transition-state theory on ωB97M-V//r²SCAN+rVV10 gives the reaction O-[C3H9Si]* + HfCl4 → O-HfCl3* + [C3H9Si]Cl at a full inhibitor layer of (dimethylamino)trimethylsilane (bound by SiMe3(NMe2) + H* → SiC3H9* + C2H7N; 2.5 per nm²), less one molecule per cell, on amorphous HfO2 with 6.7 OH/nm² (A = 1.19 nm², P = 10 Pa) (remark: not checked against measurements; one patch of a glass that a learned potential made; with estimated vibrations) a log10 of the rate constant of the reaction from the adsorbed state in s⁻¹ (250 °C) of -9.6.

r²SCAN+rVV10 predicts that a free-standing HfO2 slab (parent phase: tetragonal P42/nmc, orientation: (101), cation layers: 6) (indexed on a 3.6 × 3.6 × 5.2 Å cell, bare, doped with 1 Si for Hf per 45 Å² cell, dopants in the second cation layer) (remark: not checked against measurements) has a mean effective coordination number of Si of 4.0, a mean bond length of Si of 1.680 Å, a mean Bader charge of Si of 3.21 e and a mean change in the bond vectors far from the dopants of 0.04 Å.

ωB97X-D3(BJ) predicts that gaseous SeO2F⁺ (singlet, rearranged, cation of: fluorodioxoselenium) has a Hirshfeld charge on the Se atom of 0.98 e, a Hirshfeld charge on each O atom of 0.01 e and a Hirshfeld charge on the F atom of -0.01 e.

r2SCAN gives antipolar o-Hf0.5Zr0.5O2 (Pbca) with 9.38% Mn cation substitution compensated by 4.69% vacancies on the O sublattice (fully relaxed, single Zr15Hf14Mn3O61 SQS) (remark: not checked against measurements) a shortest edge of the pseudocubic cell of 5.048 Å, a middle edge of the pseudocubic cell of 5.105 Å and a longest edge of the pseudocubic cell of 5.200 Å.

r2SCAN gives Co on B's site in ZrB2 (space group P6/mmm) a Bader charge of Co of -0.96 e, a magnetic moment of Co of 0.0 μB, a relaxation volume of 8.9 Å³ and a shortest Co-B distance of 1.94 Å.

LDA on r²SCAN+rVV10 geometries predicts that a free-standing (111) film of 5 cation layers cut from monoclinic (P21/c) ZrO2 (with 2 × (O replaced by NH) on each face per 49 Å² cell) (remark: not checked against measurements; sensitive to the arrangement of H) has a magnitude of the difference between its faces' vacuum levels of 0.00 eV.

ωB97M-V/SMD//B3LYP-D4 predicts that the aqueous cleavage of the Ge-H bond of GeH(GeH3)(OH)-H (a cluster model of germanium) by F⁻ (3 further explicit waters, etchant at 1 mol/L, associative path) (remark: this method missed its lab check; rough, as its top isn't a saddle; ωB97M-V's barriers for Ge and SiGe are far above those from measured etch rates) has a gas-phase electronic part of the Gibbs energy barrier at 25 °C of 38.3 kJ/mol, a continuum solvation part of the Gibbs energy barrier at 25 °C of 49.5 kJ/mol, a zero-point part of the Gibbs energy barrier at 25 °C of -0.1 kJ/mol, a thermal enthalpy part of the Gibbs energy barrier at 25 °C of -3.8 kJ/mol and an entropic (-TΔS) part of the Gibbs energy barrier at 25 °C of 61.9 kJ/mol.

RPBE gives CrB-type scandium monosilicide (space group Cmcm, #63) (remark: not checked against measurements) a ballistic conductance per area (across the (111) plane) of 0.600 ×10¹⁵ S/m² and a ballistic conductance per area (mean over all planes) of 0.495 ×10¹⁵ S/m².

r²SCAN + Landauer transport predicts that Ni at the Σ11 (113)[1-10] symmetric tilt grain boundary in fcc Rh (substituting for Rh, 1.19 solute atoms per nm²) (remark: this method missed its lab check on pure metals' clean boundaries; what a magnetic solute adds depends strongly on the functional; the functionals differ on the solute's moment; may not be converged) has a specific resistance of one spin channel alone (spin up) of 0.454 fΩ m² and a specific resistance of one spin channel alone (spin down) of 0.409 fΩ m².

harmonic transition-state theory on RPBE//rev-vdW-DF2 gives the splitting of adsorbed SiCl2N(C(CH3)(NCH3))(CH3) into surface-bound SiCl2 and N,N'-dimethylacetamidinate fragments on the CoSi(100) face terminated by both cobalt and silicon (Me-amd: N,N'-dimethylacetamidinate) a log10 of the forward rate constant in s⁻¹ (200 °C) of 6.7, a log10 of the forward rate constant in s⁻¹ (300 °C) of 7.8, a log10 of the forward rate constant in s⁻¹ (400 °C) of 8.6 and a log10 of the backward rate constant in s⁻¹ (300 °C, per site at unit coverages) of 6.8.

r2SCAN predicts that an In atom (bonded to 5 O; 3.80 Å from the defect) at an O vacancy holding one H (charge +1; as H on metal; the missing O was bonded to 3 In; nearest metals In at 2.1 Å, In at 2.2 Å, In at 2.9 Å, In at 3.5 Å and Zn at 3.6 Å) in amorphous indium-zinc oxide (1:5 In:Zn) (remark: such values missed their lab check, which had only other elements; a learned potential made the glass) has a quadrupole coupling C_Q of ¹¹⁵In of -206 MHz and a field-gradient asymmetry η of 0.33.

ωB97X-D3(BJ) gives CrO2Cl2 + SiH4 → CrO2(SiH3)Cl + HCl (silylation, gas phase) (remark: a species has a lower, rearranged form) a Cr-Si distance (new bond in the first product) of 2.39 Å, a Cr-Si Mayer bond order (new bond in the first product) of 0.80 and a Hirshfeld charge on the Cr in the first product of 0.60 e.

PBEsol on r²SCAN+rVV10 geometries gives an anatase cell of 16 TiO2 units in which fluorine replaces 4 of the oxygen atoms and 1 titanium atom is missing (lowest in energy of the arrangements tried, cell shape and volume relaxed, space group C2, parent anatase cell axes with a ≤ b) (remark: not checked against measurements) a mean Born effective charge of Ti along a of 6.21 e, a mean Born effective charge of Ti along b of 6.21 e, a mean Born effective charge of Ti along c of 5.56 e, a mean Born effective charge of O along a of -3.07 e, a mean Born effective charge of O along b of -3.07 e and a mean Born effective charge of O along c of -2.79 e.

scalar-relativistic Hartree-Fock predicts that an isolated pair of neutral Rh and Ag atoms (lowest electronic state found, relative to the separate atoms) (remark: not checked against measurements) has an interaction energy (0.8 Å apart) of 577.4 eV, an interaction energy (0.9 Å apart) of 347.3 eV, an interaction energy (1 Å apart) of 218.0 eV, an interaction energy (1.1 Å apart) of 141.6 eV, an interaction energy (1.2 Å apart) of 93.36 eV and an interaction energy (1.3 Å apart) of 62.44 eV.

ωB97M-V//ωB97X-D3(BJ) predicts that gas-phase bond cleavage of the AgI cation yielding Ag + I⁺ (remark: not checked against measurements; includes a large, rough spin-orbit shift) has a dissociation energy at 0 K of 4.28 eV.

HSE06 predicts that V_O near the interfaces of a HfO2/SiO2 bilayer on Si(001) (0.1 Å into the amorphous HfO2 from interface 2, the first interface of SiO2 with HfO2, total charge +1, reaction: H in the O vacancy → the vacancy + H on a nearby anion) (remark: one path at one site in one model; not checked against measurements) has a forward barrier of 1.86 eV.

B3LYP-D4/C-PCM predicts that the first transition state in the aqueous cleavage of the Si-O bond of Si(OSiH3)2(OH)-OSiH3 (a cluster model of SiO2) by two HF (3 further explicit waters, etchant at 1 mol/L, its parts already together, associative path; at this point: Si-F forms) has a Si-O distance (bond to the leaving group) of 1.695 Å, a magnitude of the imaginary frequency of 129 cm-1, a Si-F distance (forming bond) of 2.084 Å and an angle between the forming bond and the bond to the leaving group of 176 degrees.

r²SCAN-D4/SMD//B3LYP-D4 gives the aqueous cleavage of the Si-C bond of SiF-CH2 at a corner of the cage Si4(CH2)6, whose other corners bear H (a cluster model of SiC) by OH⁻ (3 further explicit waters, etchant at 1 mol/L, associative path) (remark: this method missed its lab check) a Gibbs energy of the reactant complex relative to the separated reactants (25 °C) of 32.9 kJ/mol, a Gibbs energy of the first transition state relative to the separated reactants (Si-O forms, 25 °C) of 79.8 kJ/mol, a Gibbs energy of the intermediate relative to the separated reactants (adduct, 25 °C) of 56.5 kJ/mol, a Gibbs energy of the second transition state relative to the separated reactants (Si-C breaks and H transfer, 25 °C) of 116.3 kJ/mol and a Gibbs energy of the product complex relative to the separated reactants (25 °C) of -80.3 kJ/mol.

LAK on r²SCAN geometries predicts that β-Ga2O3 (C2/m) with Sn on 8.33% of the Ga sites (3.2×10²¹ cm⁻³) (periodic array of neutral dopants, site beside 6 O, at the undoped r2SCAN lattice, site symmetry m, no spin-orbit coupling) (remark: the same calculation in HSE06 missed its lab check) has a rise of the absorption edge (undoped host with as many electrons in rigid bands) of 1.893 eV, an optical effective mass (undoped host with as many electrons in rigid bands) of 0.587 m_e and a unscreened plasma energy (undoped host with as many electrons in rigid bands) of 2.73 eV.

r2SCAN predicts that tantalum incorporated on the silicon sublattice in 4H-silicon carbide (Si_k site, net magnetic moment 0 μB when the charge is +1 and 1 μB when it is 0) (remark: such energies were too low in their lab check) has a vertical emission energy if radiative (electron capture at charge +1) of 0.14 eV, a vertical photoionization energy (electron release from charge 0) of 0.79 eV, a vertical emission energy if radiative (hole capture at charge 0) of 1.82 eV and a vertical photoionization energy (hole release from charge +1) of 2.47 eV.

PBEsol on r²SCAN geometries gives substitutional W on the Ta site in amorphous Ni50Ta50 (average over sites) (remark: not checked against measurements; a learned potential made the glass; only 2 sites gave a value) a substitution energy (against bulk W and bulk Ta) of 0.26 eV.

r2SCAN gives a Ga atom (bonded to 4 O; 3.69 Å from the defect) (the lower in shift of 2 such) at an O vacancy holding two H (charge +2; as one H on metal and a hydroxyl; the missing O was bonded to 4 Ga; nearest metals Ga at 1.8 Å, Ga at 2.1 Å, Ga at 2.2 Å, Ga at 2.4 Å and Ga at 3.3 Å) in amorphous form of Ga2O3 (remark: not checked against measurements; a learned potential made the glass; without the cell's charged background, about 0.2 eV higher per unit of positive charge; with the core hole its sign may differ) an initial-state Ga 1s binding-energy shift (relative to its element's mean in the defect-free film) of -0.14 eV and an initial-state Ga 1s binding-energy shift (relative to the same atom without the defect) of 0.13 eV.

HSE06 predicts that F on N's site in a stack of monoclinic HfO2(010) between TiN(001) electrodes with 3.7 more O per nm² (in the electrode's outer plane at interface 1, at a site bonded to 5 Ti, 9.4×10¹³ per cm²) (remark: one site in one model; only its sign was checked against measurements) has a shift of the electron barrier (positive if the effective work function rises) of 0.02 eV.

r²SCAN-D4//PBE0-D3(BJ) predicts that the gas-phase reaction In(NEtMe) → InH + MeN=CHMe (remark: not checked against measurements; the saddle lies below the separated products) has an activation enthalpy at 298 K (one step) of 107.2 kJ/mol.